Simulation summary

chalcopyrite cadmium germanium phosphide (space group I-42d)
functional: HLE17
onset of strong absorption (10 per μm): 2.114 eV
reflectance at 589 nm: 36.40 %
refractive index at 589 nm: 3.990
extinction coefficient at 589 nm: 0.443
refractive index at 193 nm: 1.645
extinction coefficient at 193 nm: 2.321
lab value: refractive index = 3.15 (chalcopyrite, at 10600 nm)

Au2SiSe3 (space group Cmc21)
functional: PBEsol
onset of strong absorption (10 per μm): 2.112 eV
reflectance at 589 nm: 31.92 %
refractive index at 589 nm: 3.532
extinction coefficient at 589 nm: 0.461
refractive index at 193 nm: 1.674
extinction coefficient at 193 nm: 1.960